DFT results

formula  case  method  remark  ²⁷Al nuclear quadrupole coupling constant (NQCC) [MHz]  ∫(ρ↑ − ρ↓) dV over the atom's Voronoi cell [electrons]
w-aluminum nitride  Hf-Ti pair (Hf_Al–Ti_Al), charge +1, spin 1/2, about Cs symmetry, nucleus: Al with 4 N at 1.87 to 1.91 Å, 2.96 Å from the atom with the most spin, mean of 2 alike  DD-PBE0 on HSE06 geometries  -  3.63  0.003
α-alumina  S replacing O, charge +1, spin 1/2, about C2 symmetry, nucleus: Al with 5 O at 1.77 to 2.06 Å and 1 S at 2.13 Å, 2.13 Å from the atom with the most spin, mean of 2 alike  PBEsol on HSE06 geometries  this charge is never the stable one  -10.1  -0.001